Simulation summary

## cyclo[CH2CHCHCHCHCH] adsorbed on Ru/Si-terminated CsCl-type RuSi(110) precovered with 14.4 Si per nm², in-plane cell area 0.97 nm²
r²SCAN+rVV10//rev-vdW-DF2 results
remark: the same calculation in rev-vdW-DF2 missed its lab check on clean surfaces
formation energy (against CH4(g) and H2(g)): 6.40 eV
change in adsorption energy from the clean surface (positive if weaker): 0.22 eV

## TiSi (space group Pnma), neutral Ti vacancy
PBEsol on r²SCAN geometries results
remark: not checked against measurements
formation energy (against bulk Ti): 3.44 eV